Calculated properties

1. BaPtZn [P63/mmc, no. 194]: r2SCAN resistivity × MFP, worst axis 28.8 ×10⁻¹⁶ Ω m²
2. MgSr12Zn5 [Immm, no. 71]: r2SCAN resistivity × MFP, worst axis 47.7 ×10⁻¹⁶ Ω m², degree of spin polarization of the current 9 %